Computed values

Fe replacing C (FeC) in 4H-SiC (4H polytype, quasi-cubic (k) C site, charge +1, 1 unpaired electron, Fe relaxed off the site, like an interstitial beside a vacancy, no free-carrier scattering, 1e20 defects/cm³, averaged over directions) was studied in PBEsol (partly with r2SCAN force constants) + T-matrix and Boltzmann transport (remark: the same calculation in r2SCAN missed its lab check on dopants that give free carriers; the defect's scattering is probably a little low; leaves out scattering by the defect's spin or reorientation; may not be converged in the phonon mesh; from a small supercell, whose images affect the defect strongly), where its phonon thermal conductivity at 300 K with defect-induced force-constant changes but no mass difference equals 141 W m-1 K-1.

A defect pair of the Na interstitial and an Au substitutional (Naᵢ–Au_Si) in diamond cubic Si (space group No. 227) (charge -1, spin 1/2, about C1 symmetry, nucleus: Si with 4 Si at 2.36 to 2.37 Å, 3.84 Å from the atom with the most spin) was studied in hybrid DFT (HSE06) (remark: the isotropic part lacks core polarization), where its ²⁹Si principal hyperfine coupling constant (smallest in magnitude) equals -22.4 MHz, its middle principal silicon-29 HFC value by magnitude equals -23.1 MHz and its ²⁹Si HF tensor principal value A_ii (largest in magnitude) equals -35.0 MHz.